First-principles data

Zr8CuAl2 [P4/mmm, #123] | r²SCAN | absorption of a small sphere in water (400 to 700 nm): 15 μm²/μm³ | absorption of a small sphere in water (700 to 1350 nm): 4.2 μm²/μm³
BaMg2In4Al [R-3m, #166] | r²SCAN | states at the Fermi level per eV per atom of its element (Ba 5d): 0.56 | states at the Fermi level per eV per atom of its element (In 5s): 0.11 | states at the Fermi level per eV per atom of its element (In 5p): 0.34 | states at the Fermi level per eV per atom of its element (Al 3p): 0.29
Rb5CuP2 [P6_3/mmc, #194] | r2SCAN+rVV10 | mean Bader charge (Rb): 0.70 e | mean Bader charge (Cu): -0.22 e | mean Bader charge (P): -1.63 e
Cs4RuO5 [C2, #5] | r²SCAN | mean Bader charge (Cs): 0.83 e | mean Bader charge (Ru): 2.12 e | mean Bader charge (O): -1.09 e
ZrP2Se [Pm, #6] | r2SCAN+rVV10 | mean Bader basin volume (Zr): 13.6 Å³ | mean Bader basin volume (P): 20.2 Å³ | mean Bader basin volume (Se): 29.6 Å³
CaPdAlGe2 [I-4m2, #119] | r²SCAN | field gradient Vzz (Ca): 0.06 ×10²¹ V/m² | field gradient's asymmetry (Ca): 0.00 | quadrupole coupling size (Ca): 0.054 MHz | highest NQR line (Ca): 0.012 MHz | field gradient Vzz (Pd): -2.15 ×10²¹ V/m² | field gradient's asymmetry (Pd): 0.00
NbPd6Au [P4/mmm, #123] | r²SCAN | permittivity at 633 nm (ε1): -6.7 | permittivity at 633 nm (ε2): 43
Ti2NbMo3 [Imma, #74] | r²SCAN | mean Bader basin volume (Ti): 10.5 Å³ | mean Bader basin volume (Nb): 15.2 Å³ | mean Bader basin volume (Mo): 20.0 Å³